{"compound": "hexagonal TiMoCo₄", "space_group": "P6̄m2", "method": "EAM (force field)", "lowest optical phonon at the zone centre (negative if imaginary) [cm⁻¹]": 47.06}